DFT results

| formula | symmetry | system | theory | remark | result |
|---|---|---|---|---|---|
| rhombohedral Rh₃InGaS₂ (rhodium indium gallium sulfide) | No. 166 | - | DFT (PBEsol) | - | mean density of states in a window of roughly ±0.4 eV centred on EF 0.404 states/eV per atom; G_VRH 54.79 GPa; E_VRH 143.7 GPa; elastic stiffness constant C11 228.3 GPa; elastic stiffness constant C12 85.04 GPa; elastic stiffness constant C13 75.63 GPa |
| tetragonal TiTa₄C₄ (titanium tantalum carbide) | No. 87 | - | DFT (r2SCAN) | - | atomic volume 12 A^3/atom |
| CeH2P2O6 | P-3m1 | sheet, 3 layers | HSE06+D3 | doubtful: the cell may not be fully relaxed | calculated smallest direct gap 3.415 eV |
| trigonal Sr₆Pt₂Au intermetallic | No. 162 | (101̄1)-oriented surface, 9.5 Å film | SOGGA | - | mean density of states in a window of roughly ±0.2 eV centred on EF 0.601 states/eV per atom |
| TaMo2N3 | P-31m | - | DFT (r2SCAN) | - | ΔHf -0.7 eV atom⁻¹ |
| γ-Ba₄Ta₂O₉ | No. 176 | Lu-on-Ba substitution (LuBa) (site 3 of 3), 1 in 8 | hybrid DFT (HSE06) | - | substitutional energy 0.5 eV |
| Ca4MgIn3 | R-3m | Sn substituting for In (14-fold site), 1 in 12 | DFT (PBEsol) | - | mean density of states in a window of roughly ±0.4 eV centred on EF 0.475 states/eV per atom |
| monoclinic Ba₄CuPt₇ intermetallic | No. 10 | far pair | r²SCAN+SOC | - | mean density of states in a window of roughly ±0.4 eV centred on EF 0.441 states/eV per atom |